Computed values

wurtzite CoO(0001) with 5.7 bridging OH per nm² (a model of cobalt's native oxide), reaction Ru(EtCp)2 → C14H17Ru* + H* (by C-H scission, and then H2O leaves to the gas; Ru(EtCp)2 = bis(ethylcyclopentadienyl)ruthenium) at a full inhibitor layer of (dimethylamino)trimethylsilane (bound by SiMe3(NMe2) + H* → SiC3H9* + C2H7N; 2.8 per nm²), less one molecule per cell,, 1.40 nm² cell | HSE06-D3(BJ)//r2SCAN+rVV10 (remark: not checked against measurements) | TS energy relative to separated reactants -0.15 eV | E$_{TS}$ − E$_{IS}$, with the adsorbed state as initial state (IS) 0.91 eV | ΔE$_{TS}$, inhibited minus uninhibited surface, each at its best site -0.29 eV | ΔE, separated reactants → adsorbed products -0.31 eV | reaction energy between isolated reactants and isolated products 0.33 eV
bare C54-TiSi2(001), reaction Hf(MeCp)2Me2 → C14H19Hf* + H* (by C-H scission; Hf(MeCp)2Me2 = dimethylbis(methylcyclopentadienyl)hafnium), 1.57 nm² cell | rev-vdW-DF2//r2SCAN+rVV10 (remark: r2SCAN+rVV10 missed its lab check on barriers; includes a rearrangement of the surface; the slab has a lower form) | E$_{TS}$ − E$_{IS}$, with the adsorbed state as initial state (IS) 0.76 eV